First-principles data

With transition-state theory on optB88-vdW//r2SCAN+rVV10 (no better than guessing on published processes), we obtain for the initial uptake of bis(ethylcyclopentadienyl)ruthenium after the inhibitor acetic acid (100 Pa; a layer with a one-molecule gap in each cell wherever it stays) on bare Ru(0001) against ZrO2(-111) (monoclinic, hydroxylated, 4.5 bridging OH per nm²) (precursor partial pressure 10 Pa) (remark: r2SCAN+rVV10 missed its lab check on sticking probabilities; first steps on ideal surfaces, not a film's selectivity; this approach missed its lab check on selectivity; uptake on Ru(0001) is rough; uptake on ZrO2 may be too low) a log10[uptake rate on Ru(0001) / uptake rate on ZrO2] at 250 °C of 12.9 and a log10[uptake rate on Ru(0001) / uptake rate on ZrO2] at 350 °C of 10.9.